Calculated properties

At the HSE06 on r²SCAN geometries level, an In atom (bonded to 6 O; 3.16 Å from the defect) at interstitial H (charge +1; as a hydroxyl; nearest metals Zn at 2.3 Å, Ga at 2.4 Å, Zn at 2.4 Å, In at 2.6 Å and Zn at 2.7 Å) in amorphous phase of InGaZnO4 (3 K/ps quench) (remark: such values missed their lab check, which had only other elements; a learned potential made the glass) shows a ¹¹⁵In quadrupolar coupling constant C_Q of 238 MHz.